With WC, we obtain for SrPdAs (I41md, #109) a DOS within ~0.4 eV of E_F of 0.445 states/eV per atom.